Computed values

Q: What does binary-encounter-Bethe (BEB) theory on Hartree-Fock orbitals with an ωB97M-V threshold give for gaseous GaCl2(NH3) (name: amminedichlorogallium) (remark: not checked against measurements)?
A: The total electron-impact ionization cross section at 50 eV is 11.8 Å², the total electron-impact ionization cross section at 70 eV is 12.3 Å², the total electron-impact ionization cross section at 100 eV is 11.9 Å², the total electron-impact ionization cross section at 200 eV is 9.42 Å², the total electron-impact ionization cross section at 500 eV is 5.64 Å² and the total electron-impact ionization cross section at 1000 eV is 3.49 Å².

Q: What does r2SCAN give for an O atom (bonded to 2 In, 1 Ga and 1 Zn; 2.83 Å from the defect) at an O vacancy holding two H (charge 0; as two H on metals; the missing O was bonded to 3 In; nearest metals In at 2.0 Å, In at 2.2 Å, In at 2.3 Å, Ga at 3.0 Å and Zn at 3.1 Å) in amorphous InGaZnO_x (In/Ga/Zn molar ratio 4/2/3) (remark: such values missed their lab check; a learned potential made the glass)?
A: The quadrupole coupling C_Q of ¹⁷O is -2.82 MHz and the field-gradient asymmetry η is 0.80.

Q: What does transition-state theory on optB88-vdW//r2SCAN+rVV10 give for the reaction [C2H3O2]* + Hf(NMe2)4 → NMe2* + [C2H3O2]Hf(NMe2)3* (Hf(NMe2)4 = tetrakis(dimethylamido)hafnium) at a full inhibitor layer of acetic acid (bound by AcOH + OH* → C2H3O2* + H2O; 5.6 per nm²), less one molecule per cell, on Cu$_2$O(100) with 5.6×10¹⁴ cm⁻² bridging OH (copper native oxide model) (1.43 nm² surface unit cell, gas-phase pressure of 10 Pa) (remark: not checked against measurements; from a constrained structure, not a true saddle; in the adsorbed product the ligand only bridges to the surface; other bonds change too; the product can fall back, so it assumes a further step that takes 1 s; the top lies beyond the product, and no barrier on the way was located; with estimated vibrations)?
A: The log10 of the net rate per site in s⁻¹, ignoring competing reactions (350 °C) is -19.1.

Q: What does ωB97X-D3(BJ) give for gaseous CuCl(PMe3)⁻ (doublet, anion of: chloro(trimethylphosphine)copper) (remark: the ion is at best metastable)?
A: The Hirshfeld charge on the Cu atom is -0.35 e, the Hirshfeld charge on the Cl atom is -0.56 e, the Hirshfeld charge on the trimethylphosphine ligand is -0.09 e, the Hirshfeld spin population on the Cu atom is 0.80, the Hirshfeld spin population on the Cl atom is 0.03 and the Hirshfeld spin population on the trimethylphosphine ligand is 0.17.